| Crystal | Symmetry | Case | Functional | Remark | Conduction band minimum below the vacuum level [eV] |
|---|---|---|---|---|---|
| WMoS3Se | Pmc21, no. 26 | two-dimensional crystal, 2-layer | optB88-vdW | doubtful | 4.70 |